DFT-r2SCAN predicts that Cl trapped at a vacancy of C in W2C [P-31m] (the lowest of the inequivalent C sites, Cl next to 6 W and 7 C) has a minimum Cl-W distance of 2.39 Å, a minimum Cl-C distance of 2.82 Å, a shortest distance from Cl to the ideal lattice position of a remaining W atom of 1.89 Å and a distance from Cl to the nearest C vacancy of 1.9 Å.